DFT results

| crystal | space group | theory | remark | mixing energy relative to GaAlAs2 and GaAlSb2 in the P-4m2 structure [meV per atom] |
|---|---|---|---|---|
| Al2Ga2Sb3As | Fmm2, #42 | r²SCAN | doubtful: it includes the strain energy of another functional's geometry | 15.96 |